Computed values

Crystal; Case; Method; Result
the gas-phase protolysis AlH(CH3CH(CH3)O)(CH3) + H2 → AlH2(CH3CH(CH3)O) + CH4; -; ωB97X-D3(BJ); "Al–H internuclear separation for the new bond in the first-listed product 1.58 Å; MBO(Al–H) for the new bond in the first product 0.96; partial atomic charge (Hirshfeld) on Al in product 1 0.55 e; new H–C bond length in the second product 1.10 Å; BO_Mayer(H–C) of the new bond in product 2 1.00"
transition state of the gas-phase ligand exchange AlH(CH3)2 + Si(CH3)3(N(CH3)2) → Al(N(CH3)2)(CH3)2 + SiH(CH3)3; S = 0 pathway; ωB97X-D3(BJ); "interatomic distance R(Al-H) of the cleaving bond 1.75 Å; MBO(Al–H) for the breaking bond 0.38; interatomic distance R(Si-N) of the cleaving bond 2.21 Å; MBO(Si–N) for the breaking bond 0.43; length of the forming Al–N bond 1.89 Å; Mayer bond order of the forming Al-N bond 0.71"